Computed values

rev-vdW-DF2 predicts that the reaction Co(tmeda)Cl2* + Si* → Co(tmeda)Cl* + SiCl* on Co/Si-terminated CoSi2(110) (tmeda: tetramethylethylenediamine) (remark: this method missed its lab check) has an activation energy relative to the separately adsorbed reactants of 0.56 eV.
HSE06-D3(BJ)//r2SCAN+rVV10 with a ωB97M-V cluster correction predicts that the etch step (*Si)2(*SiH)Si• + Br2(g) → (*Si)2(*SiH)SiBr + Br(g) (the dangling bond taking Br from Br2) on Si(100)-(2×1), with one H on each dimer atom (1.18 nm² cell) (remark: r2SCAN+rVV10 missed its lab check on barriers; its electronic state is in doubt; no saddle was found; semilocal DFT tends to lower or remove radicals' barriers) has a largest forward energy span between any two states of the reaction profile, including desorption of 0.37 eV.
transition-state theory on rev-vdW-DF2//r2SCAN+rVV10 predicts that the reaction O-H* + Ta(NMe2)5 → O-Ta(NMe2)4* + HNMe2 (first ligand exchange) on hydroxylated In2O3 (bixbyite) (111), 3.4 bridging OH/nm^2 (slab model with a 1.78 nm² lateral cell) (remark: r2SCAN+rVV10 missed its lab check on barriers; a barrierless path may exist) has a log10 of the rate coefficient in s⁻¹ for crossing the barrier out of the adsorbed state at 100 °C of 10.5, a log10 of the rate coefficient in s⁻¹ for crossing the barrier out of the adsorbed state at 200 °C of 10.9, a log10 of the rate coefficient in s⁻¹ for crossing the barrier out of the adsorbed state at 300 °C of 11.1 and a log10 of the rate coefficient in s⁻¹ for crossing the barrier out of the adsorbed state at 400 °C of 11.3.
DFT (r2SCAN) gives a Sb(Zn) center in wurtzite ZnO (P63mc) (total spin moment of 0 μB in the +3 charge state and 1 μB in the +2 charge state, with a metastable structure in the +3 charge state) (remark: one charge is never the lowest (negative U); from an extrapolated curve; such barriers missed their lab check, and real ones can be far lower) a classical electron capture barrier at charge +3 from the configuration coordinate diagram of 0.06 eV, a ΔE_b for e⁻ capture (Marcus), initial charge state +3 of 0.03 eV and a hole capture barrier from Marcus theory (initial charge state +2) of 0.08 eV.